{"compound": "La2MnZrS6", "space_group": "P2_1/c", "method": "r2SCAN", "square root of the a-axis mean-square displacement of La at 298 K [Å]": 0.109, "root-mean-square displacement of lanthanum atoms along b at 298 K [Å]": 0.087, "La c-axis RMS displacement at 298 K [Å]": 0.106, "square root of the a-axis mean-square displacement of Mn at 298 K [Å]": 0.114, "root-mean-square displacement of manganese atoms along b at 298 K [Å]": 0.112, "Mn c-axis RMS displacement at 298 K [Å]": 0.103}
{"compound": "luzonite Ga3AlAs4", "space_group": "P-43m", "method": "r2SCAN", "rms displacement of Al along one axis at 0 K [pm]": 5.1, "rms displacement of Al along one axis at 300 K [pm]": 8.9, "rms displacement of Ga along one axis at 0 K [pm]": 4.2, "rms displacement of Ga along one axis at 300 K [pm]": 8.9, "rms displacement of As along one axis at 0 K [pm]": 4.0, "rms displacement of As along one axis at 300 K [pm]": 8.2}